Within r2SCAN+rVV10, MoNi2 in P6/mmm is found to have a density of states within about 0.2 eV of the Fermi level of 0.794 states/eV per atom and a mean Fermi velocity of 4.383 10⁵ m/s.
The (10-10) facet of YNb2B6 in #191 (14.1-Å-thick slab) was studied in r2SCAN, where its density of states within about 0.2 eV of the Fermi level equals 0.224 states/eV per atom.
The (111) facet of VRu3 in #221 (10.8-Å-thick slab) was studied in HSE06, where its density of states within about 0.2 eV of the Fermi level equals 0.839 states/eV per atom.
Within PBEsol+SOC, the (110) facet of NiAs-type IrSn (10.4-Å-thick slab) is found to have a density of states within about 0.2 eV of the Fermi level of 0.491 states/eV per atom.
The (110) surface of Hf3RuCu2 in P4/mmm (9.1 Å film) was studied in r2SCAN, where its density of states within about 0.2 eV of the Fermi level equals 0.731 states/eV per atom.
The (11-20) facet of ZrTiAs2 in #160 (7.3-Å-thick slab) was studied in r2SCAN, where its density of states within about 0.2 eV of the Fermi level equals 0.556 states/eV per atom.
The (110) facet of PdAgZn2 in #225 (10.8-Å-thick slab) was studied in rev-vdW-DF2, where its density of states within about 0.2 eV of the Fermi level equals 0.339 states/eV per atom.
HfPdCu in #107 was studied in BEEF-vdW, where its density of states within about 0.2 eV of the Fermi level equals 0.414 states/eV per atom and its mean Fermi velocity equals 4.798 10⁵ m/s.
The (100) facet of Pd8Al2Sb in #12 (19.8-Å-thick slab) was studied in optB88-vdW, where its density of states within about 0.2 eV of the Fermi level equals 0.424 states/eV per atom.
Within HSE06, the (010) facet of Zr2FeSi2 in #12 (3.9-Å-thick slab) is found to have a density of states within about 0.2 eV of the Fermi level of 0.528 states/eV per atom.
The (110) facet of Ta5Mo4 in #139 (20.4-Å-thick slab) was studied in HSE06, where its density of states within about 0.2 eV of the Fermi level equals 0.559 states/eV per atom.
YZrGe in I4/mmm was studied in HSE12s, where its density of states within about 0.2 eV of the Fermi level equals 0.963 states/eV per atom.
Within vdW-DF3-opt2, the (100) facet of AgCu7 in #139 (9.1-Å-thick slab) is found to have a density of states within about 0.2 eV of the Fermi level of 0.285 states/eV per atom.
Within PBEsol, the (001) facet of NbRh8 in #139 (7.6-Å-thick slab) is found to have a density of states within about 0.2 eV of the Fermi level of 1.550 states/eV per atom.
The (10-11) facet of AlB2-type YB2 in #191 (6.8-Å-thick slab) was studied in HSE06, where its density of states within about 0.2 eV of the Fermi level equals 0.304 states/eV per atom.
The (110) surface of TiPtAu in P4/nmm (9.5 Å film) was studied in AM05 (remark: doubtful), where its density of states within about 0.2 eV of the Fermi level equals 0.630 states/eV per atom.
Within PBEsol, CaAl4 in I4/mmm is found to have a density of states within about 0.2 eV of the Fermi level of 0.321 states/eV per atom.
A film with its surfaces parallel to the (11-20) planes of Ag5Al (roughly 9 Å in thickness, corresponding to a {110} face of the cubic parent) was studied in PBEsol, where its density of states within about 0.2 eV of the Fermi level equals 0.372 states/eV per atom.
Within SCC-DFTB (tight binding), the (11-20) facet of 4H-Ag (8.6-Å-thick slab) is found to have a density of states within about 0.2 eV of the Fermi level of 0.266 states/eV per atom.
The (100) facet of CaNiGe in #129 (12.4-Å-thick slab) was studied in HSE06, where its density of states within about 0.2 eV of the Fermi level equals 0.466 states/eV per atom.
Within BEEF-vdW, a film with its surfaces parallel to the (100) planes of Y2Ni2Sn (thickness t ≈ 7 Å (ordered-cell indices), Cu substitution at the outermost Ni sites) is found to have a density of states within about 0.2 eV of the Fermi level of 0.621 states/eV per atom.
Within optPBE-vdW, Nb3MoRu in #63 is found to have a density of states within about 0.2 eV of the Fermi level of 0.480 states/eV per atom.
Within WC, the (110) facet of Zr3Ti2Ag in #123 (4.3-Å-thick slab) is found to have a density of states within about 0.2 eV of the Fermi level of 1.156 states/eV per atom.
The (100) facet of Mg7In2Ga2 in #12 (3.4-Å-thick slab) was studied in WC, where its density of states within about 0.2 eV of the Fermi level equals 0.598 states/eV per atom.